crystal, case, method, remark, "electron affinity from the bulk CBM, averaged over both surfaces [eV]"
M-phase (P21/c) Hf₀.₅Zr₀.₅O₂ (011) film with 8 layers of metal ions and vacuum on both sides, "alternating Hf and Zr planes, 1 H₂O adsorbed per 38 Å² cell on each surface", one-shot HSE06 on r2SCAN+rVV10 orbitals and geometries, not checked against measurements; sensitive to the arrangement of H; the k-mesh can miss a band edge, 1.46
a free-standing (001) film of 6 cation layers cut from monoclinic (P21/c) HfO2, with 1 HCl taken up on each face per 26 Å² cell, HSE06 on r2SCAN+rVV10 geometries, not checked against measurements; sensitive to the arrangement of H; the k-mesh can miss a band edge, 2.99
polar o-phase (Pca21) ZrO₂ (010) film with 6 layers of metal ions and vacuum on both sides, "P ∥ c, 1 × (O → NH) per face, 27 Å² cell", HSE06 on r2SCAN+rVV10 geometries, not checked against measurements; sensitive to the arrangement of H; the k-mesh can miss a band edge, 2.05
freestanding (100)-oriented rutile TiO₂ (P42/mnm) film 6 cation layers thick, 8 adsorbed H₂O per face in a 2×2 cell (54 Å²), r2SCAN+rVV10, not checked against measurements; some molecules are loosely bound and turn easily; sensitive to the arrangement of H; the k-mesh can miss a band edge, 4.01